Simulation summary

Ru(acac)3* -> Ru(CH<sub>3</sub>C(O)CHC(CH<sub>2</sub>)O)(acac)2* + H* on Ru(10-15), B precoverage 10.6 per nm², 1.69 nm² cell, acac: acetylacetonate
functional: rev-vdW-DF2
remark: this method missed its lab check on clean surfaces' barriers; the surface itself rearranges; the program warned about an electronic state; the search may have missed a lower arrangement of the layer
E<sub>a</sub> from the adsorbed reactant: 0.46 eV

surface reaction cyclo[C(CH<sub>3</sub>)CH<sub>2</sub>CH<sub>2</sub>CH<sub>2</sub>CH<sub>2</sub>](ads) → cyclo[C(CH<sub>3</sub>)CH<sub>2</sub>CH<sub>2</sub>CH<sub>2</sub>CH](ads) + H(ads) on Rh(100)
functional: r2SCAN+rVV10//rev-vdW-DF2
remark: the same calculation in rev-vdW-DF2 missed its lab check
E<sub>a</sub> from the adsorbed reactant: 0.09 eV

the reaction HCOOH* → HCO* + OH* on Mo(110) precovered with 10.7 CO per nm², 1.12 nm² cell
functional: optB88-vdW//rev-vdW-DF2
remark: the same calculation in rev-vdW-DF2 missed its lab check on clean surfaces' barriers; the barrier may be too high, as the path starts above the reactants' lowest state
E<sub>a</sub> from the adsorbed reactant: 0.81 eV
reverse activation barrier from the separately adsorbed products: 1.62 eV
change in apparent activation energy relative to the clean surface, both measured from the gas phase: 1.64 eV

the reaction Hhfac* → hfac* + H* on Ir(100), Hhfac: hexafluoroacetylacetone (enol), hfac: hexafluoroacetylacetonate
functional: rev-vdW-DF2
remark: this method missed its lab check
E<sub>a</sub> from the adsorbed reactant: 0.85 eV
apparent activation energy relative to the gas-phase reactant: -1.58 eV